Compound, Method, q_Bader(ads) [e], ΔΦ_ads at an area of 1.07 nm² per adsorbate [eV], Harmonic ν_max of the adsorbate [cm⁻¹]
cyclic adsorbate cyclo[CCCH2CH2CCHCHCH2] on a Rh(211) slab, rev-vdW-DF2, -0.56, -0.75, 2964